DFT results

With HSE06 hybrid DFT, we obtain for Ag2MgSn2Cl8 in C2 a computed band gap of 4.1 eV.